Q: What does HISS+SOC give for the (100) facet of BeSiTe4Tl2 [I-42m] (slab thickness = 4.2 Å)?
A: The ionization potential is 5.7 eV.

Task: estimate the DFT (PBEsol) result for the (110) facet of Cd2Se3Zn [Cmc21] (slab thickness = 12.3 Å).
Answer: ionization potential 5.7 eV

Q: What does DFT (PBEsol) give for the V_Mg⁰ defect in a sheet of MgO4Sn3 (32-atom supercell) (remark: doubtful)?
A: The ionization potential is 5.1 eV.

Task: estimate the DFT (PBEsol) result for the Mo_W defect (6-fold site) in a sheet of STeW (1 out of 12).
Answer: ionization potential 5.0 eV

Q: What does HSEsol give for the (001) facet of SeSr3Te2 [Immm] (slab thickness = 13.8 Å)?
A: The ionization potential is 4.8 eV.

Q: What does r²SCAN+D3(BJ)-ATM give for the (010) facet of CaClO2Y [C2/m] (slab thickness = 7.9 Å)?
A: The ionization potential is 5.4 eV.

Task: estimate the hybrid DFT (HSE06) result for a two-dimensional (2D) nanosheet of Cl2HfS2.
Answer: ionization potential 6.8 eV

Q: What does HSE06+D3 give for a sheet of PtSSe [Cm] (2 layers) (remark: doubtful)?
A: The ionization potential is 5.6 eV.